Task: estimate the DFT (PBEsol) result for BAl7N8 in Cm.
Answer: hole mass (harmonic mean over directions) 0.818 m_e

Q: What does revPBE give for zinc rhodate spinel?
A: The hole mass (harmonic mean over directions) is 2.343 m_e.

Task: estimate the r2SCAN meta-GGA result for ordered Na₀.₅Li₀.₅H in P4/mmm (+2% biaxial strain in the (001) plane).
Answer: hole mass (harmonic mean over directions) 0.768 m_e

Experimentally, SiC (6H, P63mc) has a hole mass of 1 m_e (p-type, Hall measurements).
Task: estimate the r2SCAN meta-GGA result for 6H-carborundum (+0.5% biaxial strain in the (0001) plane).
Answer: hole mass (harmonic mean over directions) 0.569 m_e

Q: What does revPBE+D3(BJ) give for Ca₄NSbBr₂ in I4̄m2 (at 3 GPa) (remark: doubtful)?
A: The hole mass (harmonic mean over directions) is 0.846 m_e.

Task: estimate the revPBE+D3(BJ) result for disilicon dinitride oxide in Cmc2₁ (remark: doubtful).
Answer: hole mass (harmonic mean over directions) 3.463 m_e

Task: estimate the optB86b-vdW result for Ge3Si7 in Imm2 (+1.6% biaxial strain in the (001) plane) (remark: doubtful: the gap is so narrow that the bands may be inverted).
Answer: hole mass (harmonic mean over directions) 0.214 m_e

Q: What does DFT (PBE) give for ordered Mg₀.₅Cd₀.₅SnO₃ in R3?
A: The hole mass (harmonic mean over directions) is 2.323 m_e.

Q: What does DFT-LDA give for ordered Ge₀.₁₂₅Si₀.₈₇₅ in Pmm2 (+3% shear strain between [100] and [010]) (remark: doubtful: the gap is so narrow that the bands may be inverted)?
A: The hole mass (harmonic mean over directions) is 0.206 m_e.

Task: estimate the vdW-DF result for ScCu3Se3 in R-3 (at 15 GPa).
Answer: hole mass (harmonic mean over directions) 0.304 m_e

Q: What does DFT (PBE) give for Tl2Y2S3O in Pm (-1% biaxial strain in the (001) plane)?
A: The hole mass (harmonic mean over directions) is 0.434 m_e, the energy relative to the unstrained cell is 1.739 meV/atom and the mean in-plane stress, positive in tension is -1.112 GPa.

Q: What does DFT (PBE) give for Ca2TiSnO6 in Fm-3m (remark: doubtful)?
A: The hole mass (harmonic mean over directions) is 1.103 m_e.

Q: What does DFT (PBE) give for ordered Ge₀.₇₅Si₀.₂₅O₂ in Cmmm (+0.5% biaxial strain in the (100) plane)?
A: The hole mass (harmonic mean over directions) is 1.351 m_e, the energy relative to the unstrained cell is 0.726 meV/atom and the mean in-plane stress, positive in tension is 2.994 GPa.

Q: What does DFT (PBEsol) give for HfSnSi₂O₈ in I4̄m2?
A: The hole mass (harmonic mean over directions) is 2.233 m_e.

Q: What does DFT (PBEsol) give for RbYOSe in Pmm2 (remark: doubtful)?
A: The hole mass (harmonic mean over directions) is 0.558 m_e.

Q: What does rSCAN give for TaSbO₅ in Pm?
A: The hole mass (harmonic mean over directions) is 2.077 m_e.

Q: What does DFT (PBEsol) give for TiWO₅ in Pmc2₁ (remark: doubtful)?
A: The hole mass (harmonic mean over directions) is 3.784 m_e.

Task: estimate the PBE+D3(BJ) result for BiSb₃SeTe₅ in R3m (+1.5% uniaxial strain along [001], other dimensions held) (remark: doubtful: the gap is so narrow that the bands may be inverted).
Answer: hole mass (harmonic mean over directions) 0.107 m_e

Task: estimate the rSCAN result for HSe in P4₁2₁2.
Answer: hole mass (harmonic mean over directions) 1.666 m_e

Q: What does DFT (PBE) give for HfSi₆C₇ in R3m?
A: The hole mass (harmonic mean over directions) is 0.956 m_e.

Q: What does DFT (PBEsol) give for ordered InGa₀.₅Al₀.₅S₃ in R3 (R3 order with 88% unlike pairs)?
A: The hole mass (harmonic mean over directions) is 0.639 m_e and the energy relative to the R3 order with 25% unlike pairs is 17.48 meV/atom.

Task: estimate the r2SCAN meta-GGA result for GeBi₄Te₇ in P3̄m1 (at 4 GPa).
Answer: hole mass (harmonic mean over directions) 0.030 m_e

Task: estimate the DFT (PBE) result for ordered W₀.₅Mo₀.₅O₃ in P4/mmm (remark: doubtful: the gap is so narrow that the bands may be inverted).
Answer: hole mass (harmonic mean over directions) 1.750 m_e

Q: What does DFT-LDA give for Mg₃Zn₃S₅Se in P3m1?
A: The hole mass (harmonic mean over directions) is 0.419 m_e.

Q: What does optB88-vdW give for GeSi₁₁ in Cm?
A: The hole mass (harmonic mean over directions) is 0.208 m_e.

Task: estimate the DFT (PBEsol) result for 3R-copper indium oxide (+1% biaxial strain in the (10-10) plane) (remark: doubtful: the gap is so narrow that the bands may be inverted).
Answer: hole mass (harmonic mean over directions) 2.335 m_e

Q: What does PBE+D3(BJ) give for MoSeTe in P-6m2?
A: The hole mass (harmonic mean over directions) is 0.788 m_e, the shear modulus (Hill average) is 41.14 GPa, the Young's modulus (Hill average) is 97.95 GPa, the elastic constant C11 is 160.8 GPa and the elastic constant C12 is 35.16 GPa.

Task: estimate the DFT (PBE) result for Ga₅AlN₆ in Cm (+2.4% biaxial strain in the (001) plane).
Answer: hole mass (harmonic mean over directions) 0.424 m_e, energy relative to the unstrained cell 16.10 meV/atom and mean in-plane stress, positive in tension 8.905 GPa

Task: estimate the DFT (PBE) result for KNaSbNbO₆ in F4̄3m (+3% biaxial strain in the (110) plane) (remark: doubtful).
Answer: hole mass (harmonic mean over directions) 1.519 m_e

Q: What does r2SCAN meta-GGA give for cadmium metasilicate in R32 (on the lattice of ZnSiO3)?
A: The hole mass (harmonic mean over directions) is 1.184 m_e.

Q: What does DFT (PBE) give for TiSi4C5 in R3m?
A: The hole mass (harmonic mean over directions) is 0.811 m_e.

Q: What does GFN1-xTB (tight binding) give for ordered W₀.₂₅Mo₀.₇₅SSe in Cm (+4.5% uniaxial strain along [001])?
A: The hole mass (harmonic mean over directions) is 1.970 m_e.